Simulation summary

Rh5Ga2Ge [Pbam], neutral Ga vacancy, 32-atom cell / HSEsol / density of states N(E) averaged over approximately E$_{F}$ ± 0.4 eV: 0.423 states/eV per atom
ZnIn2Se2S2 [Cmm2] / GGA-PBEsol / average distance d$_{avg}$ from S to the 3 nearest atoms: 2.436 Å